First-principles data

Formula, System, Method, Remark, 0 K thermochemical threshold energy [eV]
the gas-phase ion-pair formation e⁻ + In(SiMe3)Cl2 → In(SiMe3)Cl⁺ (rearranged) + Cl⁻ + e⁻, -, PBE0-D3(BJ)//ωB97X-D3(BJ), not checked against measurements, 5.41
gas-phase ion-pair formation e⁻ + AlH2(hmds) → AlH2⁺ + hmds⁻ + e⁻, hmds: bis(trimethylsilyl)amido, B2GP-PLYP-D3(BJ)//ωB97X-D3(BJ), not checked against measurements, 9.29
"e + Si(NH3) → NH3+ + Si- + e (ion-pair production, gas phase)", -, B2GP-PLYP-D3(BJ)//ωB97X-D3(BJ), not checked against measurements, 9.71
"dissociative (e,2e) reaction of gas-phase TaCl4(O2CH) leading to neutral TaCl3(O2CH) and the Cl⁺ ion", -, B2GP-PLYP-D3(BJ)//ωB97X-D3(BJ), not checked against measurements, 16.85
"electron-induced fragmentation of a free Zn(OSiH3) molecule into a singly charged zinc cation, neutral SiH3O and 2 outgoing electrons", -, CCSD(T)//ωB97X-D3(BJ), not checked against measurements, 11.59
dissociative attachment process e + TaCl2Br → Cl + TaClBr⁻ in the gas phase, -, r2SCAN-D4//ωB97X-D3(BJ), not checked against measurements; a ground state's spin is unsure, 3.58
electron-attachment-induced dissociation of gaseous GeS into Ge⁻ and a neutral sulfur atom, -, CCSD(T)//ωB97X-D3(BJ), not checked against measurements, 4.31
"dissociative (e,2e) reaction of gas-phase SiOI2 leading to neutral SiOI and the I⁺ ion", -, PBE0-D3(BJ)//ωB97X-D3(BJ), not checked against measurements, 13.08
gas-phase dissociative ionization e⁻ + AlMe2(SiCl3) → AlMe2 + SiCl3⁺ + 2 e⁻, -, PBE0-D3(BJ)//ωB97X-D3(BJ), not checked against measurements, 11.03
gas-phase dissociative ionization e⁻ + α-terpinene → C10H15⁺ (SMILES C[C](C)C1=CC=C(C)CC1) + H + 2 e⁻, "parent molecule: 1-isopropyl-4-methyl-1,3-cyclohexadiene", PBE0-D3(BJ)//ωB97X-D3(BJ), -, 9.13
"ion-pair channel e⁻ + Ti(SiH3)4(g) → Ti(SiH3)3⁺(g, rearranged) + SiH3⁻(g) + e⁻", -, r2SCAN-D4//ωB97X-D3(BJ), not checked against measurements, 6.09
the gas-phase dissociative ionization e⁻ + GaMe2(SiH3) → GaMe2⁺ + SiH3 + 2 e⁻, -, ωB97M-V//ωB97X-D3(BJ), not checked against measurements, 8.85
the gas-phase dissociative ionization e⁻ + LaOCl → LaO⁺ + Cl + 2 e⁻, -, B2GP-PLYP-D3(BJ)//ωB97X-D3(BJ), not checked against measurements, 10.19
gas-phase dissociative ionization e⁻ + CoCl2(NMe3) → CoCl(NMe3)⁺ + Cl + 2 e⁻, -, B2GP-PLYP-D3(BJ)//ωB97X-D3(BJ), not checked against measurements, 10.65
gas-phase ion-pair formation e⁻ + BMe(NMe2) → BMe⁺ + NMe2⁻ + e⁻, -, ωB97M-V//ωB97X-D3(BJ), not checked against measurements, 12.34
capture of a free electron by vapor-phase IrF2(OH) with dissociation to IrF2⁻ + OH, -, B2GP-PLYP-D3(BJ)//ωB97X-D3(BJ), not checked against measurements, -0.12
gas-phase dissociative ionization e⁻ + V(O)Me3 → V(O)Me2 + CH3⁺ + 2 e⁻, -, B2GP-PLYP-D3(BJ)//ωB97X-D3(BJ), not checked against measurements, 12.48
loss of I⁻ from CF2BrI on gas-phase electron attachment to leave neutral CF2Br, -, ωB97M-V//ωB97X-D3(BJ), not checked against measurements, -0.90
gas-phase dissociative electron attachment e⁻ + GeHMeCl2 → GeMeCl2 + H⁻, -, B2GP-PLYP-D3(BJ)//ωB97X-D3(BJ), not checked against measurements, 2.84
electron-induced dipolar dissociation of gaseous AlOCl2 into Cl⁻ and AlOCl⁺, -, CCSD(T)//ωB97X-D3(BJ), not checked against measurements, 9.68
gas-phase dissociative ionization e⁻ + PdH(acac) → PdH⁺ + acac + 2 e⁻, acac: acetylacetonato, r2SCAN-D4//ωB97X-D3(BJ), not checked against measurements, 11.63
gas-phase ion-pair formation e⁻ + HfCp(NH2) → Hf(NH2)⁺ + Cp⁻ + e⁻, -, B2GP-PLYP-D3(BJ)//ωB97X-D3(BJ), not checked against measurements, 8.85
loss of H⁻ from CH2FBr on gas-phase electron attachment to leave neutral CHFBr, -, CCSD(T)//ωB97X-D3(BJ), not checked against measurements, 3.51
gas-phase electron-impact dissociative ionization e + AlFI → AlF⁺ + I + 2e, -, CCSD(T)//ωB97X-D3(BJ), not checked against measurements, 11.04